DFT results

- SnAl2Ir2RhY3 (No. 38): DFT (r2SCAN) density of states at the Fermi level 0.57 per eV per atom
- Y2TiIr3Si4 (P-4m2): DFT (r2SCAN) density of states at the Fermi level 0.64 per eV per atom
- CrNb (No. 221): DFT (r2SCAN) density of states at the Fermi level 0.97 per eV per atom
- Sc2HfN2 (R-3m): DFT (r2SCAN) density of states at the Fermi level 0.37 per eV per atom
- BiSn3In3 (No. 2): DFT (r2SCAN) density of states at the Fermi level 0.48 per eV per atom
- Zr2MgSc8 (No. 12): DFT (r2SCAN) density of states at the Fermi level 1.10 per eV per atom
- Y4SiSe2S (No. 10): DFT (r2SCAN) density of states at the Fermi level 0.33 per eV per atom
- ZnRh2YCa (No. 44): DFT (r2SCAN) density of states at the Fermi level 0.44 per eV per atom